| compound | space group | system | functional | result |
|---|---|---|---|---|
| cubic TiVMoCo(110) | F-43m | 10.5 Å film | LDA | density of states N(E) averaged over approximately EF ± 0.2 eV 0.907 states/eV per atom |
| monoclinic Ni4CuSn | C2/m | - | MACE-MPA-0 (machine-learned potential) | minimum optical phonon frequency ω_min at the Γ point (imaginary modes negative) 116.7 cm⁻¹ |
| tetragonal HfZr3O8 | I-42m | neutral point defect Vac_Hf, 48-atom cell, from the pure elements | MACE-MPA-0 (machine-learned potential) | E_f 15.6 eV |
| CaFeSbO5 | C2/c | Ni substituting for Fe, 1 in 4 | optB88-vdW | calculated largest spacing between adjacent energy levels near the Fermi level 0.465 eV; calculated occupied-unoccupied gap 0.465 eV |